First-principles data

- MgZnTeSe (R3m): AMSET without the carriers' screening of phonons (r2SCAN's bands fitted to HSE06's, with spin-orbit coupling) POP share of the total hole scattering rate at 900 K (pure crystal) 93 %, ratio of the maximum p-type power factor along the best axis to the worst-axis power factor at the same carrier concentration (AMSET, 900 K) 15.9, maximum p-type power factor along the best axis at 900 K from AMSET 9.6 μW/(cm K²), AMSET-predicted p-type electrical conductivity at a carrier density of 10¹⁹ cm⁻³ and T = 900 K 21 S/cm, μh (p = 10¹⁹ cm⁻³, 900 K, AMSET) 13 cm2/V·s
- Br6 Cu2 Sn1 (No. 148): AMSET without the carriers' screening of phonons (r2SCAN's bands fitted to HSE06's, with spin-orbit coupling) POP share of the total hole scattering rate at 900 K (pure crystal) 94 %, ratio of the maximum p-type power factor along the best axis to the worst-axis power factor at the same carrier concentration (AMSET, 900 K) 117.3, maximum p-type power factor along the best axis at 900 K from AMSET 8.3 μW/(cm K²), AMSET-predicted p-type electrical conductivity at a carrier density of 10¹⁹ cm⁻³ and T = 900 K 1 S/cm, μh (p = 10¹⁹ cm⁻³, 900 K, AMSET) 1 cm2/V·s